| crystal | symmetry | system | theory | surface energy per unit area [J/m^2] |
|---|---|---|---|---|
| Hg₂MgS₃(010) slab | Imm2 | 18.4 Å film | DFT-r2SCAN | 0.27 |